DFT results

formula	case	method	remark	quadrupole coupling constant C_Q of ¹¹⁵In [MHz]	electric field gradient asymmetry parameter
glassy InGaZnO$_4$	In atom (with a share of the trapped electrons; neighbours O at 2.14, 2.19, 2.25, 2.32 and 2.40 Å; nearest metal Zn at 2.73 Å; 2.82 Å from the defect) at interstitial H (charge -1; as a hydroxyl; nearest metals Zn at 2.4 Å, Zn at 2.6 Å, In at 2.8 Å, In at 2.8 Å and In at 2.9 Å)	DFT-r2SCAN	such values missed their lab check, which had only other elements; a learned potential made the glass; it may ionize in a larger cell; metals trap two of the electrons, and in HSE06 such forms are almost never as stable as charge +1	257	0.82